Simulation summary

According to r2SCAN-L, IrRhPt₁₀ in C2/m has a density of states within about 0.4 eV of the Fermi level of 1.566 states/eV per atom.